Relaxed structures from a DFT study of interstitial H near the interface of Al2O3 on In-terminated InAs(001)

They can include metastable forms and reference structures, such as a clean host or a free molecule. Learned potentials proposed many of the starting structures, and made any amorphous part.

A periodic cell (Al62As40H3In48O104, net moment 1 μB), relaxed in r2SCAN:
257
Lattice="12.2171 0 0 0 12.2171 0 -0.1269 -0.2775 28.9809" pbc="T T T"
In 3.373 5.593 0.029
In 2.643 0.203 0.404
In 6.457 8.8 0.481
In 6.171 3.02 0.599
In 12.042 9.118 0.61
In 9.127 0.188 0.668
In 9.178 6.172 0.735
As 1.503 4.451 1.541
As 4.551 7.46 1.668
As 10.874 1.708 1.831
As 4.471 1.514 1.889
As 1.526 10.632 1.93
As 7.565 10.728 1.906
As 7.573 4.646 2.089
As 10.658 7.68 2.234
In 2.981 3.127 3.345
In 0.162 6.049 3.344
In 3.136 9.082 3.327
In 0.003 0.039 3.408
In 6.035 0.022 3.444
In 9.239 3.108 3.433
In 5.984 6.136 3.505
In 9.097 9.294 3.556
As 7.657 1.53 4.912
As 1.543 1.551 4.928
As 10.784 4.609 4.939
As 1.608 7.604 4.927
As 4.578 10.631 4.934
As 4.496 4.561 4.988
As 7.583 7.66 4.97
As 10.707 10.761 5.005
In 3.048 -0.013 6.442
In 9.171 6.108 6.439
In 0.004 9.118 6.447
In 9.132 0.018 6.524
In 0.009 3.035 6.484
In 6.091 3.02 6.46
In 6.097 9.15 6.53
In 3.051 6.109 6.558
As 4.576 1.484 8.012
As 10.685 1.533 8.014
As 1.507 4.558 8.036
As 7.627 4.57 7.966
As 10.675 7.605 8.015
As 1.533 10.659 7.964
As 7.61 10.681 8.046
As 4.629 7.596 8.066
In -0.003 -0.037 9.493
In 3.047 3.035 9.545
In 9.128 3.042 9.518
In 3.099 9.181 9.509
In 6.066 -0.049 9.602
In 6.121 6.017 9.609
In 12.17 6.042 9.575
In 9.099 9.094 9.56
As 1.608 7.573 10.948
As 1.517 1.481 11.05
As 10.66 10.67 10.99
As 7.592 1.544 11.059
As 4.567 4.49 11.143
As 10.654 4.474 11.116
As 7.604 7.56 11.156
As 4.517 10.683 11.158
In 0.133 9.189 12.367
In 9.14 -0.004 12.516
In 12.156 2.88 12.632
In 3.013 6.073 12.623
In 3.07 0.123 12.705
In 6.035 2.91 12.725
In 9.187 6.035 12.678
In 5.925 8.995 12.675
As 11.037 7.528 13.833
As 7.586 10.632 13.915
As 1.303 10.87 14.02
As 1.548 4.381 14.104
As 10.643 1.335 14.236
As 7.554 4.514 14.191
As 4.455 7.473 14.31
As 4.714 1.317 14.431
In 9.232 8.965 15.04
H 8.2 7.522 15.293
In 2.919 9.434 15.37
In 0.102 5.968 15.548
In 8.842 2.678 15.566
In 3.38 3.249 15.631
In 6.351 11.59 16.026
In 11.844 11.865 15.953
In 6.219 5.836 16.082
O 10.882 9.963 16.228
O 7.366 1.339 16.274
O 4.652 10.057 16.409
O 4.219 4.993 16.619
O 10.785 5.733 16.791
O 1.621 6.646 16.954
O 6.402 7.749 16.953
O 1.449 -0.048 17.147
O 7.963 10.296 17.237
O 2.425 2.617 17.411
O 7.859 5.312 17.427
Al 4.968 8.635 17.422
O 1.793 9.456 17.424
O 11.584 1.329 17.619
O 9.389 3.037 17.563
Al 9.38 6.258 17.558
Al 3.144 5.923 17.69
O 9.278 8.055 17.655
Al 10.604 9.253 17.795
Al 1.088 1.506 17.913
Al 7.254 1.394 18.019
Al 7.572 8.661 17.982
Al 1.198 7.953 18.074
O 6.101 0.06 18.2
O 3.895 7.482 18.249
Al 1.941 10.972 18.324
Al 8.36 4.006 18.632
Al 8.624 11.184 18.616
O 8.742 0.7 18.66
Al 10.352 2.015 18.735
O 11.792 8.355 18.734
O 5.862 9.502 18.689
O 10.358 10.73 18.736
O 6.885 2.939 18.775
O 2.505 4.856 19.013
O 3.483 11.196 18.984
Al 2.818 3.108 19.1
Al 5.163 11.123 19.088
O 9.418 5.592 19.284
O 5.42 5.118 19.421
O 7.448 7.599 19.494
O 1.582 1.908 19.623
O 11.643 3.321 19.582
O 1.782 7.389 19.605
O 0.797 11.396 19.746
O 8.062 10.063 19.882
Al 5.751 3.531 20.023
O 4.22 2.586 20.063
O 9.288 3.181 20.084
Al 6.172 6.481 20.069
Al 11.23 11.463 20.074
Al 10.701 4.678 20.239
O 11.999 5.955 20.222
Al 3.421 7.774 20.24
O 10.743 0.932 20.289
Al 1.599 5.67 20.399
Al 11.589 7.686 20.441
Al 6.505 9.082 20.428
O 5.168 7.824 20.597
Al 8.841 6.581 20.767
O 5.589 10.697 20.825
Al 0.446 2.645 20.909
O 9.846 8.03 20.872
O 2.991 9.3 21.151
Al 1.599 -0.145 21.254
O 7.301 5.988 21.343
Al 9.86 2.091 21.379
O 1.402 4.118 21.421
O 3.02 6.384 21.369
Al 8.942 9.655 21.411
O 10.594 10.481 21.428
O 3.331 -0.016 21.576
O 6.554 3.512 21.564
Al 4.159 1.62 21.66
O 5.856 1.058 21.755
O 9.906 5.356 21.753
O 0.244 8.183 21.857
Al 4.061 10.532 21.906
O 0.904 1.255 22.001
O 7.387 8.714 22.023
O 11.234 2.775 22.273
O 0.849 10.842 22.302
O 8.245 11.089 22.316
Al 6.544 11.724 22.327
O 8.654 1.52 22.443
Al 1.656 9.23 22.363
Al 6.998 2.256 22.78
O 3.472 2.73 22.825
Al 6.915 4.981 22.752
Al 3.922 6.362 22.869
O 5.128 5.073 23.002
Al 11.442 10.738 22.984
Al 1.424 4.428 23.194
O 5.31 10.812 23.187
O 0.138 5.628 23.298
O 4.8 7.784 23.342
O 10.809 0.164 23.432
Al 10.595 5.245 23.385
Al 6.526 8.028 23.449
Al 8.886 0.057 23.536
Al -0.087 1.536 23.457
O 2.959 10.271 23.541
O 7.913 3.783 23.607
Al 0.023 7.492 23.643
O 1.778 8.112 23.721
O 7.066 0.387 23.861
Al 4.491 3.662 23.878
O 2.735 5.432 23.955
O 7.216 6.442 23.956
O 10.458 6.898 24.074
O 11.521 9.36 24.065
O 5.798 2.533 24.159
O 0.838 3.074 24.206
Al 4.175 11.178 24.429
O 10.153 4.222 24.835
Al 2.637 9.04 24.983
O 6.614 8.986 25.012
O 8.926 11.22 25.032
O 4.291 0.517 25.131
O 0.679 0.752 25.073
Al 6.244 1.161 25.292
Al 8.433 3.52 25.291
O 4.338 4.434 25.557
O 0.258 7.498 25.6
Al 7.44 10.431 25.604
O 7.907 1.834 25.728
Al 3.248 5.843 25.654
Al 7.213 6.2 25.718
Al 1.165 2.331 25.778
Al 10.511 6.887 25.826
O 3.485 7.622 25.771
Al 11.924 9.249 25.811
O 4.162 10.004 25.755
O 1.403 10.023 25.899
O 7.123 4.477 26.138
Al 5.144 8.338 26.148
O 8.756 6.831 26.302
O 11.366 10.883 26.308
O 6.342 11.642 26.27
Al 0.707 11.663 26.286
Al 10.863 4.001 26.491
O 5.858 6.821 26.565
Al 3.927 1.28 26.685
O 2.575 2.291 26.729
Al 5.534 3.907 26.724
Al 9.705 11.099 26.67
O 5.477 2.117 26.787
O 11.393 5.637 26.812
O 10.568 8.424 26.811
O -0.069 2.896 26.92
O 9.384 3.293 27.023
O 2.19 5.602 27.053
Al 0.693 6.58 27.101
O 8.38 9.903 27.053
Al 4.995 10.871 27.118
Al 8.556 1.791 27.369
Al 8.881 8.257 27.374
O 9.499 0.333 27.59
O 5.463 9.304 27.718
O 3.945 -0.143 27.79
O 0.963 0.124 27.89
O 4.987 4.242 28.378
O 0.811 7.638 28.423
H 10.064 4.942 28.723
H 11.315 11.136 28.704
O 7.634 1.619 28.845
O 8.151 7.664 28.842
In 0.414 2.091 28.87
O 10.621 10.494 28.934

A periodic cell (Al62As40H3In48O104, charge +1), relaxed in r2SCAN:
257
Lattice="12.2171 0 0 0 12.2171 0 -0.1269 -0.2775 28.9809" pbc="T T T"
In 3.351 5.565 0.001
O 10.628 10.723 0.09
In 2.714 0.043 0.379
In 6.36 8.784 0.406
In 8.979 0.145 0.629
In 6.129 2.996 0.564
In 11.945 9.034 0.567
In 9.083 6.176 0.661
As 1.488 4.352 1.485
As 4.492 7.433 1.651
As 4.405 1.5 1.843
As 10.747 1.62 1.859
As 1.447 10.58 1.884
As 7.459 10.688 1.894
As 7.512 4.64 2.057
As 10.575 7.621 2.213
In 0.08 5.98 3.29
In 3.08 9.064 3.299
In 5.959 0.005 3.422
In 12.199 0 3.406
In 2.943 3.089 3.354
In 9.178 3.15 3.433
In 5.942 6.138 3.486
In 9.04 9.285 3.519
As 1.488 1.545 4.927
As 7.592 1.539 4.867
As 1.538 7.567 4.86
As 4.5 10.636 4.92
As 4.45 4.564 4.966
As 10.736 4.61 4.951
As 7.528 7.677 4.955
As 10.651 10.749 4.979
In 6.067 3.053 6.448
In 9.135 6.165 6.433
In 12.178 9.107 6.417
In 3.01 0.006 6.451
In 9.089 0.05 6.486
In -0.021 3.049 6.495
In 3.002 6.125 6.527
In 6.057 9.194 6.511
As 7.59 4.634 7.95
As 1.48 10.671 7.938
As 4.544 1.53 8.004
As 10.628 1.565 7.998
As 1.46 4.604 8.036
As 4.567 7.648 8.022
As 10.632 7.651 8.033
As 7.578 10.729 8.028
In 12.162 -0.014 9.463
In 3.036 3.108 9.538
In 9.123 3.14 9.499
In 3.049 9.215 9.497
In 6.061 0.023 9.589
In 6.11 6.143 9.573
In 12.132 6.089 9.599
In 9.082 9.193 9.583
As 1.458 1.546 10.988
As 7.597 1.637 11.027
As 1.546 7.656 10.976
As 10.648 10.75 11.046
As 4.533 4.653 11.093
As 4.523 10.708 11.118
As 10.609 4.553 11.16
As 7.558 7.688 11.173
In 9.192 0.184 12.544
In 0.098 9.25 12.459
In 2.968 0.077 12.556
In 12.122 2.906 12.639
In 6.095 3.146 12.594
In 3.011 6.219 12.644
In 9.155 6.199 12.7
In 5.897 9.1 12.771
As 7.58 10.848 13.897
As 1.518 4.476 14.04
As 10.956 7.652 13.961
As 4.5 1.627 14.113
As 1.327 10.929 14.089
As 7.605 4.602 14.192
As 10.704 1.428 14.358
As 4.433 7.557 14.4
H 7.988 7.876 15.109
In 9.17 9.199 15.143
In 6.306 0.289 15.394
In 0.019 5.956 15.527
In 2.839 9.416 15.496
In 3.227 3.323 15.634
In 9.157 3.085 15.727
In 11.926 11.849 16.077
O 7.483 1.786 16.236
O 11.038 9.923 16.247
In 6.231 5.501 16.262
O 10.598 5.164 16.457
O 4.157 4.951 16.66
O 4.511 9.951 16.701
O 6.484 7.452 16.94
O 1.504 6.586 17.023
O 1.683 -0.109 17.25
O 8.533 9.88 17.285
Al 5.069 8.384 17.362
O 2.499 2.593 17.469
O 7.943 5.001 17.473
Al 9.488 5.914 17.538
O 9.448 7.668 17.531
O 1.768 9.413 17.509
O 5.932 0.105 17.579
O 11.758 1.276 17.71
Al 3.076 5.904 17.728
O 9.544 2.911 17.776
Al 10.513 9.183 17.773
Al 7.228 1.323 17.92
Al 7.747 8.351 17.879
Al 1.255 1.415 18.009
Al 1.132 7.923 18.141
O 3.902 7.402 18.222
Al 5.137 10.886 18.169
Al 2.035 10.881 18.447
O 6.129 9.388 18.461
O 8.536 0.474 18.633
Al 8.766 11.021 18.626
O 10.521 10.71 18.747
O 6.923 2.801 18.849
Al 8.433 3.805 18.819
O 11.736 8.3 18.782
Al 10.629 2.05 18.87
O 2.496 4.852 19.079
O 3.665 10.916 19.146
Al 2.857 3.127 19.152
O 5.506 5.124 19.319
O 9.503 5.458 19.319
O 7.573 7.476 19.453
O 1.809 7.392 19.647
O 1.637 1.932 19.712
O 11.714 3.327 19.699
O 0.891 11.439 19.77
O 8.238 9.928 19.87
Al 5.779 3.545 19.974
Al 6.191 6.497 20.045
O 4.272 2.611 20.069
Al 11.311 11.393 20.133
O 10.744 0.865 20.325
O 9.333 3.115 20.279
O 12.029 5.948 20.336
Al 3.436 7.815 20.307
Al 6.617 9.155 20.299
Al 10.73 4.645 20.411
Al 1.632 5.692 20.482
Al 11.623 7.697 20.537
O 5.221 7.91 20.468
O 5.877 10.792 20.564
Al 8.843 6.571 20.727
O 9.882 7.98 20.94
Al 0.526 2.687 21.038
Al 4.17 10.749 21.08
O 3.015 9.355 21.189
Al 1.601 -0.057 21.301
O 7.292 6.008 21.335
O 3.334 0.109 21.366
O 3.097 6.398 21.395
Al 8.994 9.605 21.442
Al 9.875 1.966 21.514
O 6.552 3.571 21.516
O 1.437 4.164 21.54
O 10.639 10.426 21.477
Al 4.249 1.639 21.657
O 5.946 1.054 21.844
O 9.881 5.385 21.828
O 0.301 8.241 21.935
O 7.396 8.716 21.971
O 0.967 1.314 22.121
Al 6.512 11.589 22.242
O 11.244 2.745 22.33
O 0.835 10.902 22.251
O 8.29 11.082 22.259
Al 1.763 9.343 22.515
O 8.602 1.477 22.605
Al 7.016 2.355 22.699
O 3.54 2.687 22.845
Al 6.926 5.042 22.756
O 4.994 10.804 22.771
Al 3.939 6.342 22.931
O 5.149 5.044 23.046
Al 11.485 10.752 23.021
Al 1.39 4.485 23.308
O 10.829 0.186 23.403
O 0.112 5.676 23.388
O 4.847 7.729 23.403
Al 6.56 8.056 23.413
Al -0.082 1.542 23.543
Al 10.558 5.367 23.456
Al 8.882 -0.035 23.55
O 7.905 3.809 23.566
Al 0.071 7.564 23.707
O 1.82 8.095 23.808
O 2.618 10.36 23.817
Al 4.56 3.598 23.898
O 7.279 6.467 23.933
O 6.962 -0.172 24.043
O 2.731 5.459 24
O 5.879 2.428 24.122
O 10.479 7.015 24.139
O 11.631 9.451 24.184
Al 4.096 11.13 24.203
O 0.824 3.098 24.287
O 10.106 4.282 24.846
O 6.648 9.076 24.916
O 9.073 11.195 25.019
O 4.343 0.422 25.072
Al 2.585 9.085 25.129
O 0.627 0.771 25.206
Al 8.415 3.483 25.243
Al 6.226 1.04 25.27
Al 7.403 10.623 25.411
O 4.354 4.408 25.547
O 7.916 1.755 25.62
O 4.263 9.998 25.617
Al 3.289 5.86 25.68
Al 7.248 6.191 25.687
O 0.266 7.548 25.706
Al 1.149 2.361 25.858
Al 10.532 6.946 25.891
O 3.474 7.638 25.852
Al 11.952 9.297 25.948
Al 5.168 8.36 26.033
O 7.126 4.455 26.107
O 1.419 10.036 26.213
O 8.769 6.841 26.315
O 6.399 11.704 26.438
Al 10.809 4.027 26.493
O 5.886 6.847 26.482
O 11.384 10.909 26.513
Al 0.708 11.718 26.471
Al 3.923 1.229 26.599
O 5.466 2.087 26.739
O 2.606 2.278 26.715
Al 5.541 3.872 26.709
Al 9.68 11.065 26.683
O 11.386 5.643 26.828
O 10.555 8.457 26.919
O -0.102 2.947 26.979
O 9.358 3.219 26.97
O 8.318 9.927 26.97
Al 4.994 10.855 27.029
O 2.2 5.563 27.054
Al 0.707 6.547 27.141
Al 8.501 1.729 27.301
Al 8.804 8.305 27.343
O 9.466 0.304 27.606
O 3.862 -0.208 27.692
O 5.388 9.282 27.67
O 0.95 0.318 28.074
O 4.987 4.232 28.356
O 0.814 7.493 28.549
H 9.95 4.907 28.661
O 7.587 1.612 28.796
O 8.079 7.684 28.814
H 11.175 11.088 28.804
In 0.093 2.148 28.931

A periodic cell (Al62As40H3In48O104, charge +1), relaxed in HSE06:
257
Lattice="12.2171 0 0 0 12.2171 0 -0.1269 -0.2775 28.9809" pbc="T T T"
In 3.336 5.474 0.04
O 10.661 10.606 0.205
In 2.691 0.15 0.335
In 6.356 8.795 0.495
In 6.182 2.978 0.635
In 8.978 6.155 0.574
In 12.039 8.983 0.639
In 9.051 -0.004 0.707
As 1.43 4.228 1.459
As 4.508 7.357 1.647
As 4.419 1.476 1.862
As 1.543 10.572 1.861
As 10.777 1.47 1.964
As 7.477 10.623 1.983
As 7.576 4.588 2.115
As 10.611 7.443 2.116
In 2.894 3.019 3.344
In 0.116 5.838 3.258
In 3.098 8.984 3.274
In 0.031 12.074 3.437
In 5.935 12.16 3.445
In 9.2 3.025 3.45
In 5.937 6.055 3.491
In 9.084 9.096 3.482
As 1.54 7.467 4.808
As 1.497 1.436 4.932
As 7.592 1.438 4.869
As 4.436 4.466 4.938
As 10.757 4.497 4.933
As 4.509 10.523 4.91
As 10.66 10.593 4.945
As 7.534 7.561 4.951
In 6.04 2.94 6.41
In 9.12 6.005 6.392
In -0.028 8.972 6.376
In 3.001 12.087 6.423
In 9.084 12.114 6.439
In 12.172 2.911 6.476
In 2.976 6.011 6.488
In 6.057 9.074 6.497
As 4.538 1.388 7.942
As 7.581 4.473 7.91
As 10.637 7.494 7.94
As 1.461 10.547 7.903
As 10.603 1.415 7.966
As 1.455 4.453 7.989
As 4.549 7.514 7.985
As 7.577 10.603 8
In 3.032 9.092 9.446
In 12.134 12.06 9.432
In 6.048 -0.09 9.537
In 2.993 2.904 9.468
In 9.068 2.952 9.476
In 12.089 5.922 9.505
In 6.065 5.953 9.502
In 9.101 9.016 9.472
As 1.503 7.484 10.847
As 1.422 1.385 10.973
As 7.564 1.468 11.047
As 4.538 4.381 10.999
As 7.594 7.479 11.018
As 4.491 10.618 11.037
As 10.629 10.554 10.966
As 10.573 4.397 11.085
In 2.954 5.948 12.397
In 0.028 9 12.357
In 9.109 -0.116 12.48
In 6.026 9.015 12.494
In 2.963 -0.033 12.561
In 12.098 2.809 12.579
In 9.101 5.988 12.626
In 6.015 2.917 12.653
As 4.376 7.515 13.899
As 10.83 7.507 13.903
As 7.495 10.657 13.932
As 1.435 4.431 13.971
As 1.413 10.567 13.966
As 10.648 1.224 14.194
As 4.458 1.394 14.218
As 7.463 4.53 14.203
In 9.205 9.154 15.159
In 8.757 2.576 15.386
In 3.165 3.278 15.533
In -0.01 5.938 15.529
In 2.931 9.143 15.517
In 5.701 6.005 15.607
H 8.237 7.712 15.643
In 12.003 11.65 15.71
In 5.883 11.87 15.709
O 7.19 1.314 16.013
O 4.728 10.08 16.121
O 10.978 9.904 16.273
O 3.993 5.007 16.493
O 10.858 5.132 16.739
O 6.37 7.531 16.904
O 1.369 6.692 16.994
O 3.749 7.694 17.129
O 1.15 0.053 17.228
Al 5.147 8.745 17.204
O 2.369 2.594 17.342
O 8.277 9.806 17.261
O 8.916 2.649 17.429
O 1.724 9.612 17.48
Al 3.015 6.087 17.57
O 9.721 7.722 17.604
Al 7.933 8.069 17.57
Al 7.244 1.335 17.779
O 11.444 1.783 17.809
Al 9.777 5.946 17.753
O 5.991 0.053 17.932
Al 0.908 1.665 17.932
O 8.14 5.321 17.861
Al 10.726 9.179 17.855
Al 1.323 8.056 18.131
O 8.644 0.443 18.45
Al 1.829 11.127 18.386
Al 8.648 10.937 18.531
Al 8.196 3.755 18.581
O 5.667 9.6 18.608
Al 9.965 1.737 18.715
O 6.707 2.764 18.742
O 10.404 10.638 18.812
O 2.599 4.856 18.948
O 11.987 8.437 18.92
O 3.396 11.455 18.932
Al 2.916 3.117 18.961
Al 5.073 11.216 18.98
O 2.414 7.336 19.314
O 7.531 7.71 19.293
O 5.5 5.106 19.436
O 10.039 5.893 19.491
O 1.58 2.108 19.595
O 9.192 3.027 19.869
Al 6.372 6.487 19.868
O 0.754 11.512 19.882
Al 5.772 3.52 20.044
O 8.007 10.215 19.958
O 4.209 2.619 20.087
Al 6.548 9.138 20.18
Al 11.162 11.496 20.156
O 10.588 0.92 20.314
Al 1.938 5.68 20.417
O 0.23 6.164 20.357
O 5.256 7.794 20.363
O 11.531 3.372 20.494
Al 11.132 5.02 20.534
Al 3.548 7.891 20.546
Al 11.62 7.801 20.568
Al 9.071 6.587 20.848
O 5.518 10.775 20.758
Al 0.821 2.775 21.035
O 9.876 8.142 20.971
O 7.464 6.038 21.208
O 2.956 9.389 21.257
Al 1.505 -0.081 21.412
Al 10.072 2.377 21.367
Al 8.902 9.716 21.423
O 3.082 6.493 21.507
O 10.577 10.525 21.529
O 3.261 0.07 21.628
Al 4.203 1.627 21.64
O 6.666 3.552 21.576
O 1.706 4.206 21.571
O 5.897 1.059 21.671
O 10.112 5.491 21.873
O 7.327 8.793 21.919
Al 4.058 10.645 21.903
O 0.265 8.258 21.988
O 0.802 1.38 22.104
Al 6.569 11.705 22.233
O 8.744 1.655 22.353
O 8.247 11.136 22.362
Al 1.637 9.317 22.531
O 0.818 10.911 22.463
Al 7.047 2.146 22.607
Al 7.065 5.11 22.67
O 3.803 2.677 22.938
O 10.957 2.961 22.941
O 5.264 5.135 22.994
Al 4.027 6.38 22.961
Al 11.394 10.753 23.097
O 4.802 7.893 23.201
O 5.324 10.908 23.161
Al 8.956 0.179 23.441
Al 1.504 4.547 23.352
O 0.134 5.581 23.429
Al 6.515 8.147 23.359
O 10.827 0.203 23.51
O 8.428 4.315 23.506
Al 12.047 1.679 23.644
Al 10.454 4.926 23.571
O 2.974 10.373 23.619
O 7.137 0.545 23.797
Al -0.008 7.41 23.77
Al 4.771 3.705 23.912
O 7.207 6.597 23.894
O 1.728 8.218 23.88
O 2.84 5.551 24.046
O 6.311 2.811 24.185
O 11.443 9.391 24.208
O 1.063 3.105 24.271
O 10.476 6.717 24.251
Al 4.235 11.288 24.439
O 6.59 9.07 24.956
O 8.927 11.331 24.967
O 4.487 0.651 25.073
Al 8.328 3.603 25.1
Al 2.639 9.165 25.08
O 0.605 0.867 25.247
Al 6.464 1.258 25.325
O 10.059 4.135 25.322
Al 7.479 10.47 25.53
O 4.481 4.476 25.554
Al 7.263 6.317 25.649
Al 3.415 5.937 25.724
O 0.263 7.504 25.716
O 3.538 7.743 25.786
O 4.206 10.13 25.776
O 8.158 2.001 25.893
Al 1.303 2.421 25.869
Al 11.937 9.263 25.922
Al 10.526 6.864 25.98
O 1.401 10.125 26.03
O 7.228 4.58 26.135
Al 5.189 8.42 26.128
O 6.45 11.718 26.242
O 8.733 6.994 26.319
Al 0.669 11.762 26.434
O 5.825 6.838 26.456
O 11.366 10.898 26.494
Al 4.095 1.347 26.647
Al 9.682 11.184 26.561
O 5.641 2.2 26.738
O 2.744 2.315 26.745
Al 5.649 3.994 26.767
Al 10.901 4.013 26.843
O 0.169 3.093 27.011
O 10.63 8.415 26.987
O 8.431 9.95 26.954
O 2.31 5.653 27.078
O 11.417 5.681 27.064
Al 5.107 10.945 27.105
Al 0.764 6.581 27.18
Al 8.909 8.352 27.444
Al 8.731 1.816 27.577
O 9.499 0.242 27.693
O 5.534 9.361 27.692
O 4.041 -0.075 27.758
O 10.04 2.931 27.937
O 0.93 0.318 28.035
H 9.126 5.132 28.056
O 5.043 4.234 28.408
O 0.957 7.605 28.519
H 11.126 10.921 28.709
In 11.973 2.093 28.835
O 7.611 1.546 28.892
O 8.081 7.786 28.874
